First-principles data

Task: estimate the r²SCAN result for oxygen interstitial (O_i) in low-density amorphous InGaZnO4, density 4.75 g/cc (at a site where it rests at charge 0 as a peroxide ion, with O bonded to Ga at 1.84 Å, and O bonded to Zn at 1.90 Å, In at 2.18 Å) (remark: a learned potential made the glass; not checked against measurements, and a related check on crystals missed; a single hole may be bound too weakly; one site in one model).
Answer: trap depth Ec − Et (0/1-) 0.67 eV, trap depth Ec − Et (1-/2-) 1.00 eV, trap level Et − Ev (0/1-) 0.81 eV and trap level Et − Ev (1-/2-) 0.48 eV

Task: estimate the GGA-PBEsol result for rutile TiO2 ((111) film strained 25% of the way to the lattice of SnO2, space group C2, the ideal rutile cell's axes a ≤ b) (remark: not checked against measurements; its symmetry isn't settled; undoped rutile TiO2 comes out much too soft).
Answer: average polar displacement of Ti along a 0.000 angstrom, avg. Ti polar shift ∥ b 0.000 angstrom, average polar shift of Ti in the c direction 0.000 angstrom and point-charge polarization with formal ionic charges 0.1 μC/cm2

Q: What does transition-state theory on optB88-vdW//r2SCAN+rVV10 give for the reaction MoOCl3* + H2 → MoHOCl2* + HCl on AlN(0001), with NH2 on three in four of the top Al atoms and NH3 on the rest, carrying the product of N-H* + MoOCl4 → N-MoOCl3* + HCl (1.00 nm² cell, gas at 10 Pa) (remark: not checked against measurements; the polar slab has an unscreened field; the precursor's own reaction is doubtful; the reference surface relaxed to a lower form)?
A: The Arrhenius activation energy of the surface reaction starting from the adsorbed state at 250 °C is 0.89 eV, the log10 of the rate constant from the adsorbed state in s⁻¹ at 250 °C is 1.5, the log10 of the rate constant of the reverse reaction in s⁻¹ at 250 °C is 12.2, the activation energy from the local Arrhenius slope for gaseous product desorption at 250 °C is 0.57 eV, the log10[k_des(product) (s⁻¹)] at 250 °C is 9.8 and the log10 of the reaction probability per surface collision at 250 °C is -13.3.

Task: estimate the ωB97M-V//r2SCAN+rVV10 result for the etch step (*O)2Si(OH)2 + H2O(g) → (*O)Si(OH)3 + *OH (H2O breaking the Si-O back bond) on amorphous SiO2 surface bearing 4.1 OH per square nanometre (at a site where one Si atom starts bonded to O at 1.60, O at 1.63, O at 1.64, O at 1.64 Å, 1.45 nm² cell) (remark: r2SCAN+rVV10 missed its lab check on barriers; a higher saddle may lie on the way; one patch of a glass that a learned potential made; one site of one small amorphous model; the surface is metastable, as it has a lower form).
Answer: activation energy Ea, referenced to the adsorbed state 1.34 eV and energy of the transition state relative to the isolated reactants 0.76 eV

Q: What does RPBE give for W at the coincidence interface of Mo(110) with N-terminated WC-type TaN(0001) (one solute atom per 1.05 nm², matched at 15:14 surface cells, rotated by 0.4°, TaN strained by 1.4% and -0.7%) (remark: not checked against measurements; an idealized interface, with no sites tried inside the TaN)?
A: The E_seg at the most favorable segregation site, relative to a substitutional site in bulk Mo (negative if bound) is -0.01 eV.

Task: estimate the rev-vdW-DF2 result for AlCl on the (111) surface of molybdenum (remark: some starts fell apart, so it may be short-lived).
Answer: minimum adsorbate–surface Al–Mo distance 2.63 angstrom, minimum adsorbate–surface Cl–Mo distance 2.50 angstrom and Al–Cl bond length in the adsorbate 2.37 angstrom

Q: What does scalar-relativistic MP2 give for a free pair of neutral rhenium and bismuth atoms (lowest electronic state found, classical scattering by the repulsive part of the potential, by centre-of-mass energy) (remark: not checked against measurements)?
A: The σMT(E = 100 eV) is 6.15 Å² and the σMT(E = 300 eV) is 4.03 Å².

Task: estimate the rev-vdW-DF2 result for the H-transfer step from adsorbed C2H5 to the Ir(211) surface, C2H5* → CH3CH* + H* (remark: this method missed its lab check).
Answer: barrier height from the adsorbed reactant to the transition state 0.11 eV

Task: estimate the r2SCAN+rVV10 result for one Rh atom on free-standing graphene with a single C vacancy, at 6% biaxial tension (where it lands) (remark: this method missed its lab check).
Answer: out-of-plane distance from the center plane of the sheet 0.86 angstrom

Task: estimate the scalar-relativistic Hartree-Fock result for a free pair of neutral iron and cesium atoms (lowest electronic state found, relative to the separate atoms) (remark: not checked against measurements).
Answer: interaction energy at a separation of 0.3 Å 8791.2 eV, interaction energy at a separation of 0.35 Å 5937.7 eV, interaction energy at a separation of 0.4 Å 4168.2 eV, interaction energy at a separation of 0.45 Å 2980.6 eV, interaction energy at a separation of 0.5 Å 2129.3 eV and interaction energy at a separation of 0.6 Å 1152.6 eV

Q: What does PBE0-D3(BJ) on r2SCAN+rVV10 geometries give for one He atom in Si36N22C28H54 model of a-SiCN:H at 39 at% H (at one cell's lowest site, centred 3.08 Å from the nearest atom of the undisturbed glass, closest contact He to H 3.09 Å) (remark: not checked against measurements; the glass is a bond-switching model)?
A: The gas insertion energy E_ins (w.r.t. the free gas, negative for binding) is -0.04 eV.

Task: estimate the HSE06 (partly with r2SCAN force constants) + T-matrix and Boltzmann transport result for Li at an interstitial site (Li_i) in beta-silicon nitride (space group P63/m) (charge +1, no free-carrier scattering, 1e20 defects/cm³) (remark: the same calculation in r2SCAN missed its lab check on dopants that give free carriers; the defect's scattering is probably a little low; this method makes the pure crystal's conductivity far too high; rough, as an atom is too loosely held to be harmonic).
Answer: lattice thermal conductivity perpendicular to the c axis at room temperature 122 W/m-K and c-axis lattice thermal conductivity κL at room temperature 280 W/m-K

Q: What does RPBE give for S on Al's site in L12 Al3Sc (space group Pm-3m) (remark: not checked against measurements)?
A: The trace of the relaxation volume tensor is 3.0 Å³, the minimum dE_f/dε over defect orientations for biaxial tensile strain in the (001) plane is -63 meV/%, the (dE_f/dε_∥)_max over orientations, (001) biaxial strain, tension positive is 53 meV/%, the lowest slope of formation energy vs. tensile strain among defect orientations, uniaxial stress along [100] is -74 meV/% and the rate of change of the formation energy with uniaxial-stress tensile strain along [100], highest value over orientations is 22 meV/%.

Task: estimate the harmonic transition-state theory on RPBE//rev-vdW-DF2 result for the TiSi(210) surface reaction SiCl3N(CH3)2* → SiCl2N(CH3)2* + Cl* (Si-terminated slab, cell edges b < c < a).
Answer: log10 of the backward rate constant in site⁻¹ s⁻¹ at 300 °C and unit coverages -2.5 and log10 of the reactive sticking coefficient at 300 °C -14.9

Q: What does HSE give for a Zn-vacancy complex (Zn_Si–V_Si) in silicon-I (net spin 1 μB at charge -1 and 2 μB at charge -2, in a metastable form at charge -2) (remark: it has rearranged away from the named sites; the spin is unsure; such barriers missed their lab check, and real ones can be far lower)?
A: The height of the crossing point above the initial-state minimum in the configuration coordinate diagram, electron capture at q = -1 is 0.10 eV and the Marcus barrier height for electron trapping at the defect with charge -1 is 0.12 eV.

Task: estimate the detailed balance with unit sticking on optB88-vdW//rev-vdW-DF2 result for SiF3I adsorbed on Si-terminated Mo3Si(110) (remark: the same calculation in rev-vdW-DF2 missed its lab check on binding energies).
Answer: log10 of the thermal desorption rate constant k_des in s⁻¹ at 200 °C 10.9, log10 of the thermal desorption rate constant k_des in s⁻¹ at 300 °C 11.7 and log10 of the thermal desorption rate constant k_des in s⁻¹ at 400 °C 12.2

Task: estimate the r2SCAN+rVV10 result for the reaction [CH3S]* + MoCl5 → Cl* + [CH3S]MoCl4* at a full inhibitor layer of methanethiol (bound by MeSH → CH3S* + ½ H2; 8.1 per nm²) on bare W(110) surface (1.48 nm² cell) (remark: not checked against measurements; a lower path may exist; from a constrained structure, not a true saddle; the adsorbed precursor is ionized, so this holds only at about one per cell).
Answer: activation energy Ea referenced to the adsorbed state 2.38 eV

Task: estimate the a collision-limit estimate on CCSD(T)//PBE0-D3(BJ) result for the gas-phase reaction ReF4 → ReF3 + F (remark: not checked against measurements).
Answer: log₁₀ of the upper-bound high-pressure-limit rate coefficient in s⁻¹ at 200 °C -32.4, log₁₀ of the upper-bound high-pressure-limit rate coefficient in s⁻¹ at 300 °C -23.8 and log₁₀ of the upper-bound high-pressure-limit rate coefficient in s⁻¹ at 400 °C -17.8

Task: estimate the HSE06-D3(BJ)//r2SCAN+rVV10 result for the reaction O-[C6H11]* + MoCl5 → O-MoCl4* + [C6H11]Cl at a full inhibitor layer of 3-hexyne (bound by hexyne + H* → C6H11*; 2.7 per nm²), less one molecule per cell, on a-TiO2 slab with 4.1 surface OH per nm² (1.46 nm² cell) (remark: not checked against measurements; one patch of a glass that a learned potential made).
Answer: adsorbed-product state energy with respect to the isolated reactants -1.82 eV

Q: What does scalar-relativistic CCSD(T) give for an isolated pair of neutral Li and Bi atoms (lowest electronic state found, relative to the separate atoms) (remark: not checked against measurements)?
A: The interaction energy at a separation of 0.4 Å is 813.3 eV, the interaction energy at a separation of 0.45 Å is 591.8 eV, the interaction energy at a separation of 0.5 Å is 442.0 eV and the interaction energy at a separation of 0.6 Å is 262.9 eV.

Q: What does transition-state theory on rev-vdW-DF2//r2SCAN+rVV10 give for the reaction [C4H9S]* + AlCl3 → Cl* + [C4H9S]AlCl2 at a full inhibitor layer of butanethiol (bound by BuSH → C4H9S* + ½ H2; 6.1 per nm²) on bare Cu(111) surface (1.48 nm² cell, gas at 10 Pa) (remark: not checked against measurements; with estimated vibrations)?
A: The Arrhenius activation energy of the surface reaction starting from the adsorbed state at 250 °C is 2.18 eV, the log10 of the rate constant from the adsorbed state in s⁻¹ at 250 °C is -8.3, the log10 of the rate constant of the reverse reaction in s⁻¹ at 250 °C is 11.7 and the log10 of the reaction probability per surface collision at 250 °C is -21.8.

Task: estimate the ωB97M-V//ωB97X-D3(BJ) result for the gas-phase dissociation InH3(NCMe)⁺ (in loosely held pieces) → InH2(NCMe) + H⁺ (NCMe: acetonitrile) (remark: not checked against measurements).
Answer: energy change on dissociation at 0 K 8.17 eV

Q: What does r²SCAN give for copper atom replacing rhodium at the Σ3 [1-10](111) symmetric tilt grain boundary in RhAl of CsCl type (substituting on the most open Rh site, one solute atom per 0.61 nm²) (remark: not checked against measurements)?
A: The segregation energy relative to a substitutional site in bulk RhAl (negative = favorable segregation) is -0.29 eV.

Q: What does r²SCAN give for an O atom (neighbours Ga at 1.80 Å (which has 4 O), Zn at 1.90 Å (4 O), Ga at 1.98 Å (5 O); 2.53 Å from the defect) at an O vacancy (charge +1; the missing O was bonded to 3 Ga; nearest metals Ga at 1.5 Å, Ga at 2.0 Å, Ga at 2.9 Å, Zn at 3.4 Å and Ga at 3.5 Å) in amorphous Ga-Zn-O with Ga:Zn = 2:1 (remark: not checked against measurements; a learned potential made the glass; this form is never the stable one in HSE06)?
A: The A_iso(¹⁷O) is -26.6 MHz, the smallest-magnitude principal component of the oxygen-17 hyperfine interaction is -18.3 MHz, the principal ¹⁷O hyperfine coupling constant of intermediate magnitude is -18.5 MHz and the largest-magnitude principal component of the oxygen-17 hyperfine interaction is -43.1 MHz.